a-InGaZnO (In:Ga:Zn = 3:1:1), O atom (bonded to 3 In and 1 Zn; 3.14 Å from the defect) at an O vacancy (charge 0; the missing O was bonded to 3 In; nearest metals In at 1.7 Å, In at 1.9 Å, In at 2.0 Å, In at 3.6 Å and Zn at 3.7 Å) by r2SCAN (remark: such values missed their lab check; a learned potential made the glass) => C_Q(¹⁷O) 1.61 MHz, asymmetry parameter η of the electric field gradient tensor 0.53
a-InGaZnO (In:Ga:Zn = 5:1:3), O atom (bonded to 3 In and 1 Zn; to 4 In and 1 Zn without the defect; 3.01 Å from the defect) at an O vacancy (charge 0; the missing O was bonded to 2 In and 2 Zn; nearest metals Zn at 1.5 Å, In at 1.9 Å, In at 2.0 Å, Zn at 2.9 Å and Zn at 3.5 Å) by HSE06 on r2SCAN geometries (remark: such values missed their lab check; a learned potential made the glass; the structure isn't a minimum in HSE06) => C_Q(¹⁷O) 2.99 MHz
amorphous oxide of In and Ga in the atomic ratio 1:2, O atom (bonded to 1 In and 2 Ga; 3.98 Å from the defect) at an O vacancy holding one H (charge -1; as H on metal; the missing O was bonded to 2 In and 2 Ga; nearest metals In at 1.8 Å, Ga at 2.0 Å, In at 2.1 Å, Ga at 2.5 Å and Ga at 3.7 Å) by LAK on r2SCAN geometries (remark: such values missed their lab check; a learned potential made the glass; metals trap two of the electrons, and in HSE06 such forms are almost never as stable as charge +1) => C_Q(¹⁷O) 4.69 MHz
a-InGaZnO (In:Ga:Zn = 2:1:3), O atom (bonded to 1 In and 2 Zn; 3.09 Å from the defect) at interstitial H (charge -1; as H on metal; nearest metals In at 1.8 Å, Ga at 1.9 Å, Zn at 2.5 Å, Zn at 3.2 Å and In at 3.3 Å) by LAK on r2SCAN geometries (remark: such values missed their lab check; a learned potential made the glass; usually not the lowest form at this charge; includes a lasting rearrangement of the glass) => C_Q(¹⁷O) 4.76 MHz